Simulation summary

cadmium telluride, (110) slab, slab thickness = 4.5 Å / LDA / electron affinity: 3.60 eV [observed: CdTe (F-43m): electron affinity = 4.5 eV (300 K)]
CaPtGa [#62], (010) slab, slab thickness = 6.6 Å / r²SCAN+SOC (remark: doubtful: it includes the strain energy of another functional's geometry) / E_surf: 1.08 J m-2
In2Ga4AsSb5 [#6], neutral gallium vacancy defect (site 2 of 4), 24-atom cell, chemical potentials of the pure elements / SevenNet-0 (machine-learned potential) / defect formation energy: 1.39 eV
InGaSe2 [#156] / HSE03 / calculated widest band gap in the vicinity of the Fermi level: 1.056 eV / calculated HOMO-LUMO energy gap ΔE_HL: 1.056 eV
potassium hexafluorobismuthate [#206], neutral potassium vacancy defect, 32-atom simulation cell / PBE+D3(BJ) / net spin magnetic moment per cell: 1 μ_B / maximum atom-resolved spin moment: 0.070 μ_B
CuPt-ordered InGaSb2, (11-20) slab, slab thickness = 8.9 Å / PBEsol / electron affinity: 3.96 eV
Ga2NAs [#156] / PBEsol+D3(BJ) (remark: doubtful: it includes the strain energy of another functional's geometry) / heat of formation: -0.09 eV/atom
Li4Zn4AsP3 [P-43m] / PET-OMat-S (machine-learned potential) / aggregate shear-wave velocity V_S: 3.741 km s⁻¹ / θ_D^el: 482.1 K